Compound	Space group	System	Functional	Elastic constant C44 [GPa]	Poisson's ratio (Hill average)	Longitudinal speed of sound in a polycrystal [km/s]	Transverse speed of sound in a polycrystal [km/s]	Elastic Debye temperature [K]
Hg₂SSe₄Zn₃	R3m, No. 160	-	Stillinger-Weber (force field)	22.15	0.322	3.914	2.004	230.9
SrCuCl4	I4/mcm	-	SevenNet-0 (machine-learned potential)	8.54	0.351	3.939	1.889	214.8
ordered Ge₀.₅Sn₀.₅Te	P4/mmm, No. 123	-	r2SCAN meta-GGA	22.63	0.199	3.904	2.393	254.4
intermetallic Sc₄AgGa₂In	R3̄m, No. 166	-	PET-OMat-S (machine-learned potential)	26.12	0.330	4.495	2.267	277.2
SrY4Te5	R-3m	-	PET-OMat-S (machine-learned potential)	40.35	0.331	3.668	1.846	196.6
intermetallic Sc₂RuCu	Fm3̄m, No. 225	-	DFT (PBEsol)	60.03	0.329	5.441	2.745	362.7
intermetallic Pd₈Li	I4/mmm, No. 139	fixed Pd₈Cu cell	MACE-MPA-0 (machine-learned potential)	71.80	0.343	4.197	2.053	277.4
AsBiMg₂O₆	R3, No. 146	fixed Mg₂ScBiO₆ cell	MACE-MPA-0 (machine-learned potential)	51.81	0.299	5.753	3.082	447.1